First-principles data

crystal & space group & case & method & remark & highest Γ-point phonon frequency [1/cm] \\
\hline
Si3SnO6 & R-3m & - & DFT-r2SCAN & without LO-TO splitting & 834 \\
GdFe$_2$ & F$\bar{4}$3m, cubic & - & DFT-PBEsol & without LO-TO splitting & 266 \\
Sn$_3$InO & Pm$\bar{3}$m, cubic & (001) biaxial strain, ε = -2% & DFT-PBEsol & without LO-TO splitting & 104 \\
AlCdPt$_2$In$_2$ & P$\bar{4}$m2, tetragonal & with the lattice vectors of MgCdPt$_2$In$_2$ & PET-OMAD-S (machine-learned potential) & without LO-TO splitting & 218 \\
ZrCo$_3$B & Pm$\bar{3}$m, cubic & - & DFT-PBEsol & without LO-TO splitting & 692 \\
Zr$_2$SiAsTe$_2$ & P$\bar{4}$m2, tetragonal & with the lattice vectors of Zr$_2$GeAsTe$_2$ & r²SCAN+D3(BJ) & without LO-TO splitting & 322 \\
Sc2CSb & P63/mmc & - & DFT-r2SCAN & without LO-TO splitting & 535 \\
HfRuIrAl & F$\bar{4}$3m, cubic & +2% [111] uniaxial strain, lateral dimensions fixed & DFT-r2SCAN & without LO-TO splitting & 281 \\